Simulation summary

crystal & space group & method & remark & energy relative to the composition-weighted average of Ga$_2$S$_3$ and In$_2$S$_3$ in their Cc forms [meV atom⁻¹] \\
\hline
ordered In$_{0.5}$Ga$_{1.5}$S$_3$ & P1, #1 & r²SCAN & doubtful: the cell and its end members may not have kept one structure & 4.974 \\